| crystal | symmetry | functional | remark | ΔH$_{mix}$ relative to Fe$_5$Pt$_4$Ni (Pmmm) and Fe$_5$Ag$_4$Ni (Pmmm) [meV atom⁻¹] |
|---|---|---|---|---|
| Fe5AgPt3Ni | Pmm2 | GAM | doubtful: it includes the strain energy of another functional's geometry | -6.324 |